Calculated properties

Crystal; Space group; System; Functional; Remark; Result
4H-silicon carbide; -; silicon vacancy (VSi), Si(h) site, total magnetization 2 μ_B (q = 0) and 3 μ_B (q = -1), metastable structure at q = 0; HISS; "may be a broken-symmetry spin state; such barriers missed their lab check, and real ones can be far lower"; "classical hole capture barrier at charge -1 from the configuration coordinate diagram 2.11 eV; Marcus barrier for valence-band hole capture by the -1 charge state 2.08 eV"
IGZO; P2/m, no. 10; manganese atom occupying a gallium lattice site (MnGa), Ga and Zn ordered in rows, charge +2, spin 1, about Cs symmetry, nucleus: In with 6 O at 2.13 to 2.28 Å, 3.61 Å from the atom with the most spin, mean of 2 alike; r2SCAN on HSE06 geometries; -; Voronoi spin population of the atom 0.003 electrons
bromellite (beryllia); -; oxygen–beryllium divacancy (VO–VBe), lowest-energy configuration for each charge state; HSE06; not checked against measurements; "lowest diagonal component of the elastic dipole tensor in its principal axes, for charge state -1 and a Fermi level at the valence band edge (positive if it swells the crystal) -0.2 eV; intermediate principal value of the elastic dipole tensor (positive = expansive) for charge state -1, Fermi level at the VBM 6.1 eV; largest principal value of the elastic dipole tensor in charge state -1 with the Fermi level at the VBM (positive for lattice expansion) 6.4 eV"
gaseous BH3(NMe3); -; name: trihydrido(trimethylamine)boron; ωB97M-V//ωB97X-D3(BJ); -; "H 1s character of the orbital vacated on vertical ionization 54 %; B 2p character of the orbital vacated on vertical ionization 39 %; hole-orbital weight outside the occupied free-atom shells (vertical ionization) 5 %; root-mean-square orbital radius r_rms of the electron removed by vertical ionization 1.5 Å"
interstitial F at the (131) twin boundary in C54 TiSi2; -; 1.37 solute atoms per nm², with a the shortest axis and c the longest; PBEsol + Landauer transport; "the same calculation in r2SCAN missed its lab check on pure metals' clean boundaries; may not be converged"; "additional specific resistance due to the solute -0.050 fΩ m²; RA 1.87 fΩ m²; electron reflection coefficient R (mean) 53.8 %; conductance per area from the Landauer formula 0.2882 ×10¹⁵ S/m²"
amorphous In-Ga-Zn oxide (In:Ga:Zn = 4:1:1); -; "In atom (bonded to 5 O; 2.60 Å from the defect) at an O vacancy holding two H (charge +2; as one H on metal and a hydroxyl; the missing O was bonded to 3 In and 1 Zn; nearest metals Zn at 1.9 Å, In at 2.1 Å, In at 2.2 Å, In at 2.4 Å and In at 3.6 Å)"; HSE06 on r2SCAN geometries; "such values missed their lab check, which had only other elements; a learned potential made the glass"; ¹¹⁵In quadrupole coupling C_Q (eQV_zz/h) -215 MHz
HBr adsorbed on fluorinated α-Al2O3(0001), with 15.3 bridging F per nm²; -; coverage 0.73 per nm², intact; RPBE-D3//r2SCAN+rVV10; not checked against measurements; adsorbate binding energy Eb (more negative = stronger binding) -0.17 eV
gas-phase dissociative electron attachment e⁻ + SeCl(NHMe) → Se(NHMe) + Cl⁻; -; -; B2GP-PLYP-D3(BJ)//ωB97X-D3(BJ); not checked against measurements; reaction threshold energy from thermochemistry at 0 K -1.02 eV
unsupported (101) nanosheet comprising 4 cationic layers of orthorhombic Pca21-HfO₂; -; polar axis along c, 1×2 supercell, 1 O²⁻ transferred from the negative to the positive surface per 73 Å²; r2SCAN+rVV10; "not checked against measurements; it may have no barrier to the lower form; only metastable"; "avg. bond length (cation layer no. 1 from the +P surface) 2.046 Å; avg. bond length (cation layer no. 2 from the +P surface) 2.136 Å; avg. bond length (cation layer no. 3 from the +P surface) 2.129 Å; avg. bond length (cation layer no. 4 from the +P surface) 2.060 Å"
zirconium diboride; P6/mmm, no. 191; copper atom occupying a zirconium lattice site (CuZr), chemical-potential range limited by precipitation of the pure elements or by vacancies forming spontaneously, without other compounds as competing phases; optB86b-vdW on r2SCAN geometries; "not checked against measurements; may not be converged with the cell's size"; "Cu impurity formation energy in the Zr-rich limit, referenced to bulk Cu 4.95 eV; Cu impurity formation energy in the B-rich limit, referenced to bulk Cu 1.79 eV"
gas-phase abstraction Rh(Me-amd)(CO)2 + H → Rh(CH3NC(CH2)NCH3)(CO)2 + H2; -; Me-amd: N,N'-dimethylacetamidinate; ωB97X-D3(BJ); -; "Hirshfeld partial charge on the Rh atom of the first product 0.22 e; distance between the two newly bonded H atoms in the second product 0.76 Å; Mayer bond order of the new H-H bond in the second product 1.00"
gas-phase dissociative electron attachment e⁻ + ZnCl(acac) → Zn(acac)⁻ + Cl; -; acac: acetylacetonato; ωB97M-V//ωB97X-D3(BJ); not checked against measurements; reaction threshold energy from thermochemistry at 0 K 3.24 eV
gas-phase dissociation SnCl3(OiPr)⁻ → SnCl3 + OiPr⁻; -; -; ωB97M-V//ωB97X-D3(BJ); not checked against measurements; ΔE_diss(0 K) 3.64 eV
CHNC(CH₃)NC(ads) → CH₃CNCH(ads) + CN(ads) on Ir(111); -; -; RPBE//rev-vdW-DF2; -; intrinsic activation energy of the surface step, from the adsorbed reactant 1.83 eV
aqueous cleavage of the Si-H bond of Si(BH3⁻)(SiH3)(OH)-H (a cluster model of silicon with boron) by F⁻; -; microsolvated by 3 extra waters, 1 mol/L etchant, associative route; ωB97M-V/C-PCM//B3LYP-D4; "this method missed its lab check; continuum solvation is poor at so high a charge"; "ΔG(separated reactants → reactant complex) at 25 °C 27.7 kJ/mol; G_rel of the 1st TS (forming Si–F bond, 25 °C, zero at separated reactants) 108.4 kJ/mol; relative Gibbs energy of the intermediate adduct (25 °C, separated reactants taken as zero) 94.8 kJ/mol; Gibbs energy ΔG of the second TS (silicon–hydrogen bond cleavage and 2 hydrogen transfers) relative to the separate reactants at 25 °C 97.5 kJ/mol; product-complex free energy at 25 °C, referenced to the free reactants -29.7 kJ/mol"
an isolated pair of neutral Cd and Ta atoms; -; lowest electronic state found, relative to the separate atoms; scalar-relativistic CCSD(T); "not checked against measurements; lacks spin-orbit coupling, which matters here"; "pair potential V(r) at r = 1.1 Å 164.1 eV; pair potential V(r) at r = 1.2 Å 106.7 eV; pair potential V(r) at r = 1.3 Å 70.41 eV; pair potential V(r) at r = 1.4 Å 47.00 eV; pair potential V(r) at r = 1.5 Å 31.71 eV; pair potential V(r) at r = 1.6 Å 21.60 eV"
anatase-type TiO₂ with Zr occupying 1 of the Ti sites in 8 formula units; -; (001) film coherently strained by 0% in plane, P4̄2m, crystal frame of undistorted anatase with a ≤ b; PBEsol on r2SCAN+rVV10 geometries; not checked against measurements; "average Born effective charge of Ti along the a axis 6.49 e; average Z*bb(Ti) 6.49 e; ⟨Z*cc⟩ of Ti 5.56 e; average Born effective charge of Zr along the a axis 5.91 e; average Z*bb(Zr) 5.91 e; ⟨Z*cc⟩ of Zr 5.82 e"
isolated system of one neutral chlorine atom and one neutral lead atom; -; pair energy minus the sum of the isolated-atom energies, lowest state found; scalar-relativistic Hartree-Fock; "not checked against measurements; lacks spin-orbit coupling, which matters here"; "pair potential V(r) at r = 1 Å 170.6 eV; pair potential V(r) at r = 1.1 Å 114.0 eV; pair potential V(r) at r = 1.2 Å 77.22 eV; pair potential V(r) at r = 1.3 Å 52.25 eV; pair potential V(r) at r = 1.4 Å 34.94 eV; pair potential V(r) at r = 1.5 Å 22.84 eV"
amorphous SiO₂ with 4.1 OH/nm²; -; reaction O-H* + SiHCl3 → O-SiCl3* + H2, surface cell area 1.45 nm²; r2SCAN+rVV10; "one patch of a glass that a learned potential made; the slab has a lower form"; "Si–O bond length of the newly formed bond in the product 1.62 Å; H–O bond length of the newly formed bond in the product 0.96 Å"
F/Si(100), coverage 16.9 F nm⁻², adsorbed on the clean p(2×2) buckled-dimer reconstruction; -; removal of one surface atom as SiF3(g), 1.18 nm² supercell; HSE06//r2SCAN+rVV10; "not checked against measurements; a rebuilt layer, which a real surface needn't reach; an upper bound"; energy required for removal at the least strongly held site found, any ligands being taken from the surface 2.26 eV
reaction of water with Si(OH)₂F–CH₂SiH₃ (model compound for SiC or SiCO) that cleaves the Si–C linkage in aqueous solution; -; associative reaction in pure water with 3 more waters included explicitly; LC-ωPBE-D3(BJ)/SMD//B3LYP-D4; this method missed its lab check; "activation free energy at 25 °C (largest rise from the reactants or any earlier minimum) 171.5 kJ/mol; lg(k/s⁻¹) per bond from Eyring theory in pure H2O at 25 °C -17.3"
Ga₂O₃ in the amorphous phase; -; "Ga atom (bonded to 5 O; 3.46 Å from the defect) at interstitial H (charge -1; as H on metal; nearest metals Ga at 1.6 Å, Ga at 2.8 Å, Ga at 2.9 Å, Ga at 3.0 Å and Ga at 3.2 Å)"; LAK on r2SCAN geometries; "such values missed their lab check; a learned potential made the glass; usually not the lowest form at this charge"; NQCC C_Q for Ga-71 13.1 MHz
iPrOH adsorbed on Ge(100)-(2×1), with one Cl on each dimer atom; -; molecular adsorption, coverage 0.78 nm⁻²; rev-vdW-DF2//r2SCAN+rVV10; not checked against measurements; adsorbate binding energy Eb (more negative = stronger binding) -0.36 eV
the gas-phase dissociative electron attachment e⁻ + Ir(CNMe) → Ir⁻ + CNMe; -; CNMe: methyl isocyanide; B2GP-PLYP-D3(BJ)//ωB97X-D3(BJ); not checked against measurements; reaction threshold energy from thermochemistry at 0 K 1.47 eV